DFT results

monoclinic sodium carbonate | HSE06@PBE | calculated band gap: 5.91 eV